La2Ga6Al (space group P-3m1) / DFT-r2SCAN / imaginary part of the interband dielectric function at 0.5 eV 80 / imaginary part of the interband dielectric function at 0.75 eV 59 / imaginary part of the interband dielectric function at 1 eV 50 / imaginary part of the interband dielectric function at 1.25 eV 38 / imaginary part of the interband dielectric function at 1.5 eV 35 / imaginary part of the interband dielectric function at 2 eV 31
Na6NpO6 (space group R-3) / r2SCAN+U / mean atomic volume 14 Å3/atom
Ca5NpN5 (space group C2/m) / DFT-r2SCAN / density of states effective mass for electrons 6.6 m₀ / conduction band effective density of states N_c at 300 K 4.3e+20 per cm³ / energy of the next same-spin conduction band above the lowest conduction band 0.02 eV / effective mass of a hole (m*_h) 7.6 m₀ / m_dh* 11 m₀ / valence band effective density of states N_v at 300 K 9.4e+20 per cm³
(NH4)2SrFe(CN)6·2H2O (space group No. 15) / r2SCAN+rVV10 / bulk modulus B_0 37 GPa